Simulation summary

| compound | space group | system | theory | remark | result |
|---|---|---|---|---|---|
| tetragonal Ta$_4$N$_5$ (100) | No. 87 | 3.4 Å thick film | HSE06 hybrid DFT | - | density of electronic states g(E) within roughly 0.2 eV on either side of the Fermi level 0.211 states/eV per atom |
| PtAg2Cu3 | Pmmm | (110) surface, 6.6 Å film | r2SCAN meta-GGA | - | density of electronic states g(E) within roughly 0.2 eV on either side of the Fermi level 0.321 states/eV per atom |
| monoclinic titanium disulfide | No. 12 | - | rVV10 | - | density of electronic states g(E) within roughly 0.2 eV on either side of the Fermi level 0.131 states/eV per atom |
| SrMgZn | - | (001) slab, thickness ≈ 8 Å, indices referred to the ordered cell, Ba substituted for the outermost Sr | HSE06 hybrid DFT | - | density of electronic states g(E) within roughly 0.2 eV on either side of the Fermi level 0.737 states/eV per atom |
| hexagonal NbMoSi (10-10) | No. 189 | 6.0 Å thick film | TASK | - | density of electronic states g(E) within roughly 0.2 eV on either side of the Fermi level 0.538 states/eV per atom |
| monoclinic HfTi$_4$MoN$_6$ (100) | No. 12 | 4.5 Å thick film | r2SCAN+D3(BJ)-ATM | - | density of electronic states g(E) within roughly 0.2 eV on either side of the Fermi level 0.494 states/eV per atom |
| Sc4HfCu5 | P4/mmm | (110) surface, 9.0 Å film | GGA-PBEsol | - | density of electronic states g(E) within roughly 0.2 eV on either side of the Fermi level 1.016 states/eV per atom |
| TiV2Se6 | C2/m | sheet, 2 layers | HSE06+D3(BJ) | doubtful: the cells may be in different spin or electronic states, so their differences needn't come from the stated change | density of electronic states g(E) within roughly 0.2 eV on either side of the Fermi level 0.145 states/eV per atom; spin polarization P close to the Fermi level 29.05 %; highest spin magnetic moment among all atomic sites 1.681 μB |
| tetragonal SrCu$_4$Sn$_2$ (101) | No. 140 | 14.0 Å thick film | r2SCAN+SOC | - | density of electronic states g(E) within roughly 0.2 eV on either side of the Fermi level 0.342 states/eV per atom |
| tetragonal HfZr$_4$C$_4$N (110) | No. 139 | 9.3 Å thick film | r2SCAN meta-GGA | - | density of electronic states g(E) within roughly 0.2 eV on either side of the Fermi level 0.157 states/eV per atom |
| monoclinic CeRuSn (001) | No. 12 | 19.2 Å thick film | HSE06 hybrid DFT | - | density of electronic states g(E) within roughly 0.2 eV on either side of the Fermi level 0.378 states/eV per atom |
| tetragonal YB$_2$C$_2$ (101) | No. 140 | 6.4 Å thick film | r2SCAN meta-GGA | - | density of electronic states g(E) within roughly 0.2 eV on either side of the Fermi level 0.315 states/eV per atom |
| trigonal TaVN (11-20) | No. 156 | 7.5 Å thick film | GGA-PBEsol | - | density of electronic states g(E) within roughly 0.2 eV on either side of the Fermi level 0.793 states/eV per atom |
| orthorhombic MoIrAl | No. 74 | - | HSE06 hybrid DFT | - | density of electronic states g(E) within roughly 0.2 eV on either side of the Fermi level 0.570 states/eV per atom |
| orthorhombic ordered Mg$_{0.75}$Zn$_{0.25}$Ga (100) | No. 71 | 6.0 Å thick film | GGA-PBEsol | - | density of electronic states g(E) within roughly 0.2 eV on either side of the Fermi level 0.400 states/eV per atom |
| YAl | Pm-3m | (110) surface, 7.6 Å film | vdW-DF3-opt1 | - | density of electronic states g(E) within roughly 0.2 eV on either side of the Fermi level 1.131 states/eV per atom |
| Mg4AgGa5 | P4/mmm | (110) surface, 6.3 Å film | HSE06 hybrid DFT | - | density of electronic states g(E) within roughly 0.2 eV on either side of the Fermi level 0.390 states/eV per atom |
| NbBSe | R-3m | sheet, 2 layers | MS-PBEl | - | density of electronic states g(E) within roughly 0.2 eV on either side of the Fermi level 0.223 states/eV per atom |
| tetragonal YSc$_8$ (110) | No. 139 | 20.7 Å thick film | MS1 | - | density of electronic states g(E) within roughly 0.2 eV on either side of the Fermi level 2.097 states/eV per atom |
| rhombohedral BaIrRh$_2$In$_4$ (10-10) | No. 166 | 3.9 Å thick film | r2SCAN+SOC | doubtful | density of electronic states g(E) within roughly 0.2 eV on either side of the Fermi level 0.567 states/eV per atom |
| orthorhombic Ge$_3$C$_2$ | No. 44 | - | r2SCAN meta-GGA | - | density of electronic states g(E) within roughly 0.2 eV on either side of the Fermi level 0.050 states/eV per atom |
| hexagonal NiCu$_3$ (11-20) | No. 187 | 7.5 Å thick film | DFT-LDA | - | density of electronic states g(E) within roughly 0.2 eV on either side of the Fermi level 0.636 states/eV per atom; spin polarization P close to the Fermi level -22.18 %; highest spin magnetic moment among all atomic sites 0.435 μB |
| tetragonal Mg$_5$Pd (101) | No. 123 | 12.4 Å thick film | SG4 | - | density of electronic states g(E) within roughly 0.2 eV on either side of the Fermi level 0.392 states/eV per atom |
| tetragonal La$_5$In$_3$ (100) | No. 140 | 12.7 Å thick film | r2SCAN meta-GGA | - | density of electronic states g(E) within roughly 0.2 eV on either side of the Fermi level 1.052 states/eV per atom |
| orthorhombic WPt$_3$ | No. 59 | - | r2SCAN meta-GGA | - | density of electronic states g(E) within roughly 0.2 eV on either side of the Fermi level 0.581 states/eV per atom |
| hexagonal titanium ditelluride | No. 186 | nanosheet, 1-layer slab | HSE06+D3(BJ) | - | density of electronic states g(E) within roughly 0.2 eV on either side of the Fermi level 0.314 states/eV per atom |
| TaCrAlC | - | (10-10) film, about 8 Å thick (on the ordered crystal's own axes) | HSE06 hybrid DFT | - | density of electronic states g(E) within roughly 0.2 eV on either side of the Fermi level 0.298 states/eV per atom; spin polarization P close to the Fermi level 10.34 %; highest spin magnetic moment among all atomic sites 2.817 μB |
| tetragonal NiCuTe (001) | No. 129 | 11.5 Å thick film | r2SCAN meta-GGA | - | density of electronic states g(E) within roughly 0.2 eV on either side of the Fermi level 0.600 states/eV per atom |
| HfNb2Te6 | C2/m | sheet, 2 layers | r2SCAN+D3(BJ) | - | density of electronic states g(E) within roughly 0.2 eV on either side of the Fermi level 0.605 states/eV per atom |
| Sr2Au2Bi | Cmmm | (110) surface, 4.5 Å film | HSE06 hybrid DFT | - | density of electronic states g(E) within roughly 0.2 eV on either side of the Fermi level 0.235 states/eV per atom |
| trigonal IrNi$_2$Sb$_6$ (11-20) | No. 162 | 6.6 Å thick film | HSE06 hybrid DFT | - | density of electronic states g(E) within roughly 0.2 eV on either side of the Fermi level 0.414 states/eV per atom |
| tetragonal SrAg$_2$GaGe | No. 107 | - | r2SCAN-L | - | density of electronic states g(E) within roughly 0.2 eV on either side of the Fermi level 0.391 states/eV per atom |